Within HSE06-D3(BJ)//r2SCAN+rVV10, the reaction Hf* + 2 Ga(CH3)3(g) → [2 Ga in Hf's place, with 2 CH3 adsorbed]* + Hf(CH3)4(g) at a top Hf atom (originally bonded to 6 O) on clean monoclinic HfO2(-111) surface (1.31 nm² cell) (remark: not checked against measurements) is found to have a reaction energy ΔE of the surface conversion of 3.07 eV.